DFT results

melt-quenched amorphous InGaZnO₄ (quench rate 270 K/ps), Ga atom (bonded to 4 O; 3.89 Å from the defect) at an O vacancy holding one H (charge +1; as H on metal; the missing O was bonded to 1 In, 1 Ga and 1 Zn; nearest metals Ga at 1.8 Å, Zn at 1.9 Å, In at 2.2 Å, Zn at 3.2 Å and Ga at 3.2 Å); DFT (r2SCAN) (remark: not checked against measurements; a learned potential made the glass; without the cell's charged background, about 0.2 eV higher per unit of positive charge; with the core hole its sign may differ); initial-state Ga 1s binding-energy shift (relative to its element's mean in the defect-free film) -0.09 eV; initial-state Ga 1s binding-energy shift (relative to the same atom without the defect) 0.07 eV